| Compound | Symmetry | System | Functional | Remark | Result |
|---|---|---|---|---|---|
| LaAs$_{5}$ | P2$_{1}$/m | $\mathrm{V_{La}}^{0}$ defect, 36-atom cell | r2SCAN | - | average nearest-neighbor outward relaxation at the defect site -0.002 Å; max. displacement of host atoms 0.251 Å |
| half-Heusler NaCdAs | - | (110) surface plane, 18.4 Å film | LDA | - | ionization potential (IP) 3.65 eV |
| Y$_{5}$ScPt$_{6}$ | C2/m | $\mathrm{V_{Y}}^{0}$ defect (next to 8 Pt, 2 Sc and 4 Y), 24-atom cell | r2SCAN | - | average nearest-neighbor outward relaxation at the defect site 0.017 Å; max. displacement of host atoms 0.555 Å |
| SrAu$_{2}$Ga$_{2}$ | P4/nmm | $\mathrm{C_{i}}^{0}$ defect, 30-atom cell | r2SCAN | - | average DOS within approximately ±0.4 eV of the Fermi level 0.373 states/eV per atom |
| Sb$_{2}$OS$_{2}$ (antimony oxysulfide) | Cmc2$_{1}$ | (100) surface plane, 7.7 Å film | TASK | doubtful: the cells may differ in a second way, such as a distortion that only some of them made, so their differences needn't come from the stated change | electron affinity (EA) 3.33 eV |
| ZrSn$_{3}$S$_{8}$ | P3m1 | $\mathrm{P_{S}}$ defect (site 4 of 8), 1 in 24 | HSE06+D3(BJ) | - | calculated largest gap near E$_{F}$ 0.932 eV; calculated E$_{LUMO}$ − E$_{HOMO}$ 0.932 eV; total spin magnetic moment of the cell 1 μ_B; maximum spin magnetic moment on a single atom 0.454 μ_B |
| Pt2Sn3 | R-3c | (11-20) surface, 10.2 Å film | HISS | - | calculated VBM–CBM gap 0.00 eV |
| ordered ZnSnAs$_{0.5}$PSb$_{0.5}$ | P1 | - | HSE06 | doubtful: it includes the strain energy of another functional's geometry | E$_{mix}$ (ref. Zn$_{2}$Sn$_{2}$As$_{3}$Sb and Zn$_{2}$Sn$_{2}$P$_{3}$Sb, both C2) -2.732 meV per atom |
| Y$_{3}$PdAuAgIn$_{3}$ | P3 | $\mathrm{N_{i}}^{0}$ defect, 27-atom cell, from the pure elements | PET-OMAD-S (machine-learned potential) | - | energy of formation -0.12 eV |
| TiCl2 | Fmm2 | Nb substituting for Ti, 1 in 12 | HSE06+D3(BJ) | - | calculated largest gap near E$_{F}$ 1.175 eV; calculated E$_{LUMO}$ − E$_{HOMO}$ 0.000 eV |
| SbSe$_{2}$ | C2/m | - | rev-vdW-DF2 | - | mean atomic volume 27.0 Å^3/atom |
| TiVCrMn | P4mm | $\mathrm{W_{Mn}}$ defect, 1 in 8 | PBEsol | - | energy of substitution 1.05 eV |